First-principles data

saddle point for the gas-phase SiH2(CH3)2 + BH3 → SiH3CH3 + BH2CH3 ligand-exchange reaction, reaction path with spin multiplicity 1 by ωB97X-D3(BJ) → bond-breaking Si···C distance 2.00 Å, Si-C Mayer bond order (breaking bond) 0.71, bond-breaking B···H distance 1.22 Å, B-H Mayer bond order (breaking bond) 0.71, length of the developing silicon–hydrogen bond 1.94 Å, forming-bond Si-H Mayer BO 0.22
homogeneous gas-phase protolytic reaction between SiH(CH3)(OCH3)2 and CH3OH producing SiH(OCH3)3 and CH4 by ωB97X-D3(BJ) → length of the first reactant's silicon–carbon bond undergoing reaction 1.85 Å, Mayer bond index for the Si-C bond that reacts in the first reactant 1.15, Hirshfeld charge of Si in the first reactant 0.46 e, length of the reacting H–O bond in the second reactant 0.96 Å, Mayer bond index for the H-O bond that reacts in the second reactant 0.98
second transition state in the aqueous oxidation of the Si-C bond of Si(OSiH3)(OH)2-CH3 (a cluster model of a low-k organosilicate) by H2O2, 3 further explicit waters, etchant at 1 mol/L, multistep oxidation; at this point: C-O forms, Si-C breaks and O-O breaks by B3LYP-D4/C-PCM → Si–C(leaving group) distance 1.987 Å, imaginary-mode frequency νi (magnitude) 554 1/cm
the second transition state in the aqueous cleavage of the Si-C bond of Si(OSiH3)2(OH)-CH3 (a cluster model of a low-k organosilicate) by OH⁻ with N(CH3)4⁺, 3 further explicit waters, etchant at 1 mol/L, its parts already together, associative path; at this point: Si-C breaks and H transfer by B3LYP-D4/C-PCM → Si–C(leaving group) distance 2.709 Å, imaginary-mode frequency νi (magnitude) 437 1/cm
the second transition state in the aqueous oxidation of the Si-C bond of Si(OH)F2-CH3 (a cluster model of a low-k organosilicate) by peracetic acid, 3 further explicit waters, etchant at 1 mol/L, multistep oxidation; at this point: C-O forms, Si-C breaks and O-O breaks by B3LYP-D4/C-PCM → Si–C(leaving group) distance 2.015 Å, imaginary-mode frequency νi (magnitude) 597 1/cm